Calculated properties

[r2SCAN molecular dynamics] initially clean Ru(0001) with 15.9 Cl atoms added per nm², recoil ejection of Cl from the surface, kick along the outward normal to the Cl atom, which has 1 Cl-Ru bond to the surface and is outermost, 0.76 nm² cell at 0 K, one trajectory after a recoil of 3.496 eV: Cl rise (t = 174.78 fs) = 3.53 angstrom
[CCSD(T)//ωB97X-D3(BJ)] gas-phase dissociative ionization e⁻ + BMe3(SMe2) → BMe3 + Me2S⁺ + 2 e⁻ (remark: not checked against measurements): 0 K thermochemical limit for the reaction = 8.98 eV
[DFT (r2SCAN)] C_O with added H near the a-HfO2/a-InGaZn4O7 interface, 6.2 Å into the amorphous InGaZn4O7 from interface 1 (remark: one site in one model; one charge is only metastable; the glass itself may hold the carrier; includes a wider rearrangement of the stack; an unsure charge correction; the same calculation in HSE06 missed its lab check): defect level (+7/+5) above EV of a-InGaZn4O7 = 2.26 eV
[harmonic transition-state theory on rev-vdW-DF2] the reaction Ru(Me-amd)2(CO)2* → Ru(CH3NC(CH3)NCH2)(Me-amd)(CO)2* + H* on Al-terminated RuAl(100) precovered with 1.9 Me-amd per nm², 1.61 nm² cell, Me-amd: N,N'-dimethylacetamidinate (remark: this method missed its lab check on clean surfaces' barriers; any barrier to entering the layer is left out; may be too fast, as any rise to the separated fragments isn't counted): log10 of the reactive uptake coefficient at 300 °C, excluding site blocking by the layer = -2.6
[PBEsol on HSE06 geometries] monoclinic HfO2 [P21/c], Sc on Hf's site next to a vacancy of O, charge +2, spin 1/2, on the O site with 3 Hf at a mean 2.08 Å, about C1 symmetry, nucleus: Sc with 6 O at 2.04 to 2.17 Å, part of the defect, 2.17 Å from the atom with the most spin (remark: not checked against measurements): nuclear quadrupole coupling constant of ⁴⁵Sc = -30.7 MHz
[DFT (r2SCAN)] antipolar Pbca phase of HfO2 with Be substituted on 3.12% of the cation sites and 1.56% of the O sites vacant for charge compensation, clamped to the polar phase's (001) plane at +2% biaxial strain, in its own lowest orientation, one quasi-random Hf31BeO63 cell (remark: not checked against measurements): minimum pseudocubic lattice parameter = 4.935 angstrom, intermediate pseudocubic lattice parameter = 5.146 angstrom, longest pseudocubic lattice constant = 5.353 angstrom
[r2SCAN+rVV10] a-SiOCN (11 at.% H, Si40O40N18C10H14 supercell), reaction Si-N + HBr → Si-Br + H-N of one molecule with one Si-N bond, at one 1.75 Å bond picked for a low transition state and for a low product, with the attacked Si bonded to 2 O and 2 N, and the leaving N to 3 Si at angles of 125° and 126° to the bond, at the transition state (remark: the glass is a bond-switching model; the highest of 2 saddles): distance between the attacked Si and the leaving N = 1.98 angstrom, Si···Br separation of the attacked centre and the guest molecule's Br = 2.67 angstrom, Br(molecule)–H(transferred) distance = 2.33 angstrom, distance between the leaving-group nitrogen and the transferring hydrogen = 1.05 angstrom
[r2SCAN+rVV10//rev-vdW-DF2] Ti(CH3)Cl3_ads → Ti(CH3)Cl2_ads + Cl_ads on aluminum-terminated Al3Ti(110) (remark: this method puts whole depositions too far uphill; may include the slab's own magnetism): ΔrE for separately adsorbed species = 0.30 eV
[harmonic transition-state theory on r2SCAN+rVV10//rev-vdW-DF2] *MoCl4 → *MoCl3 + *Cl on Mo(321) predosed with aluminum to 5.4 atoms nm⁻², 1.11 nm² cell (remark: the same calculation in rev-vdW-DF2 missed its lab check on clean surfaces' barriers; it may split as it lands; may be too fast, as any rise to the separated fragments isn't counted): 200 °C forward rate constant, log10(k/s⁻¹) = 11.8, 300 °C forward rate constant, log10(k/s⁻¹) = 12.1, 400 °C forward rate constant, log10(k/s⁻¹) = 12.3
[r2SCAN+rVV10] α-AlF3(01-12) plus one AlF3 unit, ligand transfer F* + GeCl4 → Cl* + GeFCl3, which hands Cl to the added Al atom (originally bonded to 5 F), 1.92 nm² cell (remark: not checked against measurements): initial-state adsorption energy E_ads (negative values indicate binding) = -0.72 eV, energy change from the separated reactants to the products as adsorbed, desorption not included = 0.26 eV, reaction energy from the separated reactants to the separated products, in the surface's lowest form found = 0.39 eV
[TASK] W_Zn with added H near the a-Al2O3/a-InGaZn4O7 interface, 2.7 Å into the amorphous InGaZn4O7 from interface 1 (remark: one site in one model; shallow levels aren't counted; includes a wider rearrangement of the stack): stable charge state q for any EF in the a-InGaZn4O7 gap = 5 e
[HSE06 on r2SCAN+rVV10 geometries] Li/V co-substituted AlN in the layered hexagonal phase, kept flat, with cation-site fractions of 12.5% and 12.5%, respectively, stress-free, one quasi-random Al36Li6V6N48 cell (remark: this method missed its lab check; a structure wasn't relaxed in its final electronic state; a structure has almost no gap, so the k-mesh may be too coarse): calculated electronic band gap (counting any defect levels) = 0.6 eV
[DFT (r2SCAN)] MgF2 [P4_2/mnm, No. 136], rutile-type structure, in tension along [100], other stresses relaxed: min. Mg-F distance at max. stress (neighbors defined at zero strain) = 1.97 angstrom, max. Mg-F interatomic distance at max. stress (zero-strain neighbor list) = 2.29 angstrom
[harmonic transition-state theory on optB88-vdW//rev-vdW-DF2] the reaction CCCHCHO* → CCCHCO* + H* on Ir(100) (remark: the same calculation in rev-vdW-DF2 missed its lab check on barriers): 200 °C forward rate constant, log10(k/s⁻¹) = 8.3, 300 °C forward rate constant, log10(k/s⁻¹) = 9.3, 400 °C forward rate constant, log10(k/s⁻¹) = 9.9, log10(k_rev/s⁻¹) at 300 °C, per site at unit coverages = 5.5
[PBEsol on r2SCAN geometries] RhAl [Pm-3m, No. 221], palladium diffusion by exchange with a vacancy, on Rh's site, paired with a vacancy of Rh (remark: the same calculation in r2SCAN missed its lab check; an upper bound): activation energy of diffusion at a fixed vacancy concentration = 3.36 eV
[HSE06 on r2SCAN geometries] amorphous In-Ga-Zn-O (In:Ga:Zn = 2:3:1), O atom (bonded to 1 In and 2 Ga; 3.23 Å from the defect) at interstitial H (charge +1; as a hydroxyl; nearest metals Ga at 2.3 Å, Ga at 2.6 Å, In at 2.6 Å, In at 3.0 Å and Ga at 3.0 Å) (remark: such values missed their lab check; a learned potential made the glass): NQCC C_Q for ¹⁷O = 4.38 MHz
[r2SCAN with HSE06 band edges] bixbyite La2O3, substitutional phosphorus on the lanthanum site, on the 8a site with 6 O neighbours at a mean 2.45 Å, in the growth that favours it most, with chemical potentials relative to the elements of -0.62 eV for P and -3.02 eV for La (remark: not checked against measurements): E_f(q = +2, EF = E_VBM) = -3.25 eV, E_f(q = +1, EF = E_VBM) = 0.65 eV, E_f(q = 0, EF = E_VBM) = 3.31 eV, defect formation energy E^f for a mid-gap Fermi level = 1.67 eV
[DFT (r2SCAN)] amorphous In-Ga-Zn-O (In:Ga:Zn = 3:1:1), Zn atom (bonded to 4 O; 3.47 Å from the defect) at interstitial H (charge +1; as a hydroxyl; nearest metals Ga at 2.4 Å, Zn at 2.4 Å, Zn at 2.7 Å, In at 3.0 Å and In at 3.2 Å) (remark: such values missed their lab check; a learned potential made the glass): C_Q(⁶⁷Zn) = 14.1 MHz, electric field gradient asymmetry parameter = 0.55
[DD-r2SCAN] C [Fd-3m], Mg on C's site next to S on C's site, in its lowest form at each charge (remark: the spin is unsure): V_rel (q = +2, EF = VBM) = 16.6 Å3, V_rel (q = +2, EF = CBM) = 18.4 Å3, biaxial strain coefficient of the defect formation energy ((001) plane, tensile positive), lowest value over all orientations, charge state +2, Fermi energy at the valence-band edge = -886 meV/%, (dE_f/dε_∥)_max over orientations, (001) biaxial strain, tension positive, q = +2, EF = E_VBM = -861 meV/%, strain derivative of the defect formation energy for uniaxial stress along [110] (tensile strain positive), charge state +2, EF at the VBM, minimum over defect orientations = -526 meV/%, max. dE_f/dε over orientations (uniaxial stress ∥ [110], tensile ε > 0, q = +2, EF = E_VBM) = -327 meV/%
[hybrid DFT (HSE06)] zinc-blende GaP [F-43m, No. 216], gallium on the phosphorus site, charge -1, spin 1/2, about Cs symmetry, nucleus: P with 4 Ga at 2.35 to 2.41 Å, 3.78 Å from the atom with the most spin, mean of 2 alike: N↑ − N↓ in the atom's Voronoi cell = 0.042 electrons, s-orbital spin population in the atom's PAW sphere = 0.004 electrons, p contribution to the site's PAW-sphere spin magnetisation = 0.024 electrons, d contribution to the site's PAW-sphere spin magnetisation = 0.001 electrons
[RPBE on r2SCAN geometries] RuSi [Pm-3m, No. 221], interstitial aluminum atom (remark: not checked against measurements; it pushes an atom of Si off its site): solution energy of Al relative to bulk Al = 5.26 eV
[PBEsol on rescaled r2SCAN geometries] WC [P-6m2, No. 187], freestanding [10-10]-oriented nanowire, 1.49 nm in diameter,, 84 atoms per repeat, as W42C42 (remark: functionals differ widely on its moments): electronic density of states at the Fermi energy, N(EF) = 0.456 states/(eV atom)
[r2SCAN+rVV10] Hf-doped tetragonal PbTiO3 (Hf on the Ti site at a head-to-tail 90° (101) domain wall), charge 0, defect at (0.5, 0.5, 0.5) of the non-polar parent's cell, one defect per 89 Å² of wall (remark: not checked against measurements; a lower bound): ΔE_barrier for the DW to pass the defect, overall, easier direction = 0.171 eV, overall barrier to wall passage through the defect, higher-barrier direction = 0.171 eV, Eb of the pristine domain wall (same wall area) = 0.043 eV
[RPBE//rev-vdW-DF2] NH adlayer/Al-terminated D0₂₃-ZrAl3(110), 1.47 nm² cell (remark: not checked against measurements; the surface itself rearranges; at best metastable in rev-vdW-DF2): mean reaction energy per adsorbate for forming the adlayer from NH3(g) and H2(g), at 16.3 nm⁻² = -0.03 eV